Calculated properties

α-quartz SiO2(10-10) surface with 7.6 vicinal Si-OH groups per nm², etch step (*O)3Si(OH) + HF(g) + HF(g) → (*O)2SiF(OH) + *OH + HF(g) (HF breaking the Si-O back bond, with a second HF as the proton's relay), 1.31 nm² supercell by transition-state theory on HSE06-D3(BJ)//r2SCAN+rVV10 with a ωB97M-V cluster correction (remark: r2SCAN+rVV10 missed its lab check on barriers; the products lie above the transition state) → log10 of the rate constant in s⁻¹ for reaction from the adsorbed state at 25 °C -20.8, log10 of the rate constant in s⁻¹ for reaction from the adsorbed state at 250 °C -6.9, log10 of the rate constant in s⁻¹ for reaction from the adsorbed state at 600 °C 0.4
4H-SiC, substitutional Al on the Si site next to substitutional Al on the Si site, both on k sites of Si, spin moment 2 μB in charge state 0 and 1 μB in charge state -1, metastable in charge state -1 by HISS (remark: the spin is unsure; this method missed its lab check) → ε(−1/0) − Ev 0.12 eV, Ec − ε(−1/0) 3.56 eV
amorphous indium-zinc oxide (2:1 In:Zn), Zn atom (bonded to 4 O; 3.63 Å from the defect) at an O vacancy holding two H (charge 0; as two H on metals; the missing O was bonded to 4 In; nearest metals In at 1.7 Å, In at 2.4 Å, In at 2.4 Å, In at 2.8 Å and Zn at 3.7 Å) by LAK on r2SCAN geometries (remark: such values missed their lab check; a learned potential made the glass; includes a lasting rearrangement of the glass) → ⁶⁷Zn C_Q 29.9 MHz
Ti_Si antisite 5.0 Å below the Si/Ti-terminated TiSi(210) surface, a > c > b by rev-vdW-DF2 → signed vertical distance of Ti above the clean slab's top atoms -4.75 angstrom, Ti displacement from the ideal lattice site 0.39 angstrom, minimum Ti–Si interatomic distance 2.52 angstrom, d(Ti–nearest Ti) 2.55 angstrom, Bader charge of the titanium atom 0.38 e, maximum displacement of the host atoms 0.32 angstrom
first intermediate in the aqueous cleavage of the Si-C bond of SiF3-CH2Cl (a cluster model of a low-k film, as made or after a plasma) by water, 3 further explicit waters, in pure water, associative path; at this point: adduct by ωB97M-V/SMD//B3LYP-D4 → Wiberg bond index of the Si–C bond to the leaving group 0.72, q_IAO(central Si) 1.94 e, q_IAO(leaving C) -0.70 e, Wiberg index of the Si–O bond just formed 0.57
near-interface N vacancy in HfO2/GaN(0001), 1.5 Å into the GaN from interface 1, the Ga face, (0001), of GaN against HfO2, total charge +1, reaction: the N vacancy + H2 → 2 H on its cations by DFT-HSE06 (remark: one path at one site in one model; the start was held apart, and is no minimum; a doubtful saddle; may include a change elsewhere in the stack; no saddle lies above both ends; the climb out of an intermediate well exceeds this barrier; more than one step, with one saddle converged; not checked against measurements) → activation barrier in the forward direction 0.00 eV
Al3Zr [I4/mmm], free-standing 5.38 nm thick (001) film, D023 structure, 37 atomic layers, both faces Al-terminated and cut 2.14 Å above the next Al/Zr layer by RPBE on rescaled r2SCAN geometries → density of states at the Fermi level 0.324 states/(eV atom)
clean Rh(111) surface, C atom (in CH3; bonded to 3 H, and to 3 Rh of the surface; one of 2 alike) of the adsorbed product of the step AlMe2* → AlMe* + Me* (earlier: AlMe3 monomer dissociates at its bond to Me), 1.01 nm⁻² coverage by r2SCAN+rVV10 (remark: the product may have lower forms) → bond length d(C-H) 1.11 angstrom, shortest C–Rh bond length to the surface 2.25 angstrom, length of the longest bond from carbon to surface rhodium 2.27 angstrom, z coordinate relative to the highest non-hydrogen atom of the slab without adsorbate 1.7 angstrom
gaseous Mo(MeCp), name: (methylcyclopentadienyl)molybdenum by G0W0@ωB97X-D3(BJ)//ωB97X-D3(BJ) (remark: not checked against measurements) → IE of occupied level 1, numbered from the top with degenerate levels merged 6.1 eV, IE of occupied level 2, numbered from the top with degenerate levels merged 6.1 eV, IE of occupied level 3, numbered from the top with degenerate levels merged 7.8 eV, IE of occupied level 4, numbered from the top with degenerate levels merged 8.0 eV, IE of occupied level 5, numbered from the top with degenerate levels merged 8.4 eV, IE of occupied level 6, numbered from the top with degenerate levels merged 8.6 eV
Sb_Si at the coincidence-site-lattice interface between Si-terminated NiSi2(111) and Ti-terminated TiN(111), Γ = 1/0.88 atoms/nm², 7:12 interface supercell, twisted by 10.9°, TiN lattice strained -2.8% and -2.8% by RPBE (remark: not checked against measurements; an idealized interface, with no sites tried inside the TiN) → solute segregation energy to the energetically preferred site from a substitutional site in bulk NiSi2 (negative if bound) -0.80 eV
tetragonal MoSi2 [I4/mmm], vacancy-mediated migration of Co, on the Si sublattice, in a pair with one Si vacancy by DFT-r2SCAN (remark: not checked against measurements; an upper bound; activation energies built on it missed their lab check) → Em in the (001) plane 0.57 eV, upper bound on the 3D migration barrier 2.12 eV
InAlP2:Sn (P-4m2, [Sn] = 3.4×10²⁰ cm⁻³, 3.12% of Al sites), ordered alloy, neutral dopants in a periodic supercell, undoped r2SCAN lattice parameters, without SOC by LAK on r2SCAN geometries (remark: not checked against measurements) → calculated average majority-spin in-gap impurity band energy relative to the VBM 2.05 eV, calculated lowest energy of the dopant-induced majority-spin band in the gap, referenced to the top of the valence band 1.85 eV, calculated height of the majority-spin in-gap dopant band top above the VB edge 2.12 eV, electron occupancy of the in-gap impurity band in the majority-spin channel 99 %, Sn-projected weight of the in-gap impurity band (majority spin) 30 %, degree of localisation of the majority-spin in-gap impurity band on the atoms neighbouring Sn 47 %
baddeleyite-type HfO2, substitutional Zr on the Hf site next to F at an interstitial site, charge -1, atom: Zr with 7 O at 2.07 to 2.36 Å and 1 F at 2.43 Å, part of the defect by PBEsol ΔSCF on r2SCAN geometries (remark: such values missed their lab check, which had only other elements) → Zr 3d core-level binding energy shift relative to substitutional Zr on the Hf site in charge state 0 0.05 eV
near-interface Si dangling bond (three N neighbours) with an extra S, SiO2 on Si3N4, 6.8 angstroms inside the Si3N4 (amorphous) from interface 1 by DFT-HSE06 (remark: one site in one model; the passivant doesn't stay bonded at the defect; the defect moves or rebonds away from this site; its rebonding leaves an atom further out short of a bond) → net spin polarization N↑ − N↓ in charge state +4 1 Bohr magnetons, distance from the S atom to its nearest bonded neighbor, N, in the +4 charge state 1.639 angstrom, q_IAO(S), charge state +4 0.91 e, Hirshfeld spin on the main spin-bearing atom, S, q = +4 0.50 Bohr magnetons
Hf [P63/mmc], dissolved K by PBEsol on r2SCAN geometries (remark: the same calculation in r2SCAN missed its lab check on differences between solutes) → activation energy for vacancy-mediated diffusion at equilibrium, referenced to the most stable site 2.95 eV
rutile SnO2, substitutional Mg on the Sn site, overall spin moment 3 μB when the defect charge is +1, 2 μB when it is 0 by DFT-HSE06 (remark: the same atoms are lower as another defect; the spin is unsure; the carrier moves to other atoms on the way, and a lower barrier may exist; from an extrapolated curve; such barriers missed their lab check, and real ones can be far lower) → Marcus barrier height for electron trapping at the defect with charge +1 0.53 eV